gaseous Zr(allyl)Cl2, name: (allyl)dichlorozirconium
functional: ωB97M-V//ωB97X-D3(BJ)
remark: not checked against measurements
adiabatic ionization energy: 6.88 eV

gaseous Hf(OEt), name: ethoxohafnium
functional: ωB97M-V//ωB97X-D3(BJ)
remark: not checked against measurements
adiabatic ionization energy: 6.02 eV

gaseous OsS, name: osmium monosulfide
functional: B2GP-PLYP-D3(BJ)//ωB97X-D3(BJ)
remark: not checked against measurements; a ground state's spin is unsure
adiabatic ionization energy: 8.36 eV

gaseous MoF5(NHMe), name: pentafluoro(methylamido)molybdenum
functional: ωB97M-V//ωB97X-D3(BJ)
remark: not checked against measurements; the ion is at best metastable
adiabatic ionization energy: 9.70 eV